DFT results

formula & symmetry & case & theory & remark & result & lab value \\
\hline
GaAlN2 & P3m1 & -1% isotropic strain within the (0001) plane & HSE06@PBE & - & calculated energy gap 3.9 eV & - \\
InAl3C3 & P-6m2 & +0.5% uniaxial strain along [0001] & PW91 & - & average DOS within approximately ±0.2 eV of the Fermi level 0.260 states/eV per atom & - \\
Nb2O5 & Pmmn & -1% uniaxial strain along [001] & CHGNet 0.3.0 (machine-learned potential) & without LO-TO splitting & top zone-centre optical mode 867 cm⁻¹ & unstrained Nb2O5 (H, P2/m): highest zone-centre phonon = 995 cm⁻¹ (298 K) \\
GaAl5Sb6 & Cm & - & GLLB-SC & - & m_e* 0.14 m₀ & - \\
MgZn2O3 & Imm2 & uniaxial [010] strain of +1% & vdW-DF & - & m_e* 0.25 m₀ & - \\
IrCo3 & Cmmm & -3% biaxial strain in the (001) plane & GGA-PBEsol & - & atomic volume 11 Å³ per atom & - \\
PbSi7C8 & P3m1 & +1.5% uniaxial strain along [0001] & DFT-LDA & - & total energy per atom referenced to zero strain 3.685 meV atom⁻¹; uniaxial stress (tension positive) 7.253 GPa & - \\
trigonal In2S3 & P-3m1 & -2% isotropic strain within the (0001) plane & HSE06@PBE & - & calculated minimum direct band gap 1.831 eV & unstrained In2S3 (β, I41/amd): smallest direct gap = 2.03 eV (300 K, optical) \\
HfS2 & - & two-dimensional crystal & rev-vdW-DF2 & - & in-plane ⟨Y_2D⟩ 86.84 N/m & - \\
FeNi3B2 & Fmm2 & +2% uniaxial strain along [010] & DFT-LDA & not the ground state & average DOS within approximately ±0.2 eV of the Fermi level 0.822 states/eV per atom; spin polarization near E_F -24.14 %; largest local spin magnetic moment μ_spin 1.505 μ_B & - \\
ScNbO4 & P-4m2 & - & LAK & - & atomic volume 11 Å³ per atom & - \\
BaSrHfZrO6 & F-43m & - & GGA-PBE & - & calculated minimum direct band gap 3.469 eV & - \\
YFe2 & P6_3/mmc & +1.5% isotropic strain within the (0001) plane & GGA-PBEsol & - & cell parameter a 5.136 angstrom; cell length c 8.119 angstrom; density 7.184 g/cm3; mean nearest-neighbour (NN) spacing 2.645 angstrom; shortest Y–neighbor distance in the first coordination shell 2.938 angstrom; longest Y–X distance (X = first-shell neighbor) 3.124 angstrom & - \\
Ca2MnCuO6 & P4/mmm & - & GGA-PBE & - & magnetization M 0.2 μB/atom & - \\
YbReMnSb2 & P3m1 & -1.5% uniaxial strain along [0001] & GGA-PBE & 4f moments left out & spin polarization near E_F 45.15 %; largest local spin magnetic moment μ_spin 2.720 μ_B; total energy per atom referenced to zero strain 0.783 meV atom⁻¹; uniaxial stress (tension positive) -0.548 GPa & - \\
TaCo2Ag & Fm-3m & - & RPBE & - & atomic volume 14 Å³ per atom & - \\
tetragonal BaTiO3 & P4mm & -0.5% uniaxial strain along [001] & rigid-ion Morse (force field) & doubtful & total energy per atom referenced to zero strain 0.134 meV atom⁻¹; uniaxial stress (tension positive) -0.672 GPa & - \\
Zn4SSe2Te & Pm & - & Stillinger-Weber (force field) & - & atomic volume 24 Å³ per atom & - \\
MoVS2Te2 & P3m1 & uniaxial [1-100] strain of +0.75% & PBE+D3(BJ) & - & magnetization M 0.1 μB/atom & - \\
RhCoCuNi & C2 & - & GGA-PBE & - & atomic volume 12 Å³ per atom & - \\
SnSiO4 & Ima2 & - & MACE-MPA-0 (machine-learned potential) & - & heat of formation -2.2 eV atom⁻¹ & - \\
HfNbN2 & Pmmn & - & PET-OMat-S (machine-learned potential) & - & heat of formation -1.4 eV atom⁻¹ & - \\
ZrSi5N8 & Pm & - & GFN1-xTB (tight binding) & doubtful & m_e* 4.71 m₀ & - \\
Ni2Tl3O4 & Fddd & - & r2SCAN meta-GGA & - & calculated gap between occupied and unoccupied bands at the sampled k-points (may overestimate the band gap, reported as 0 below 0.1 eV) 0.00 eV & - \\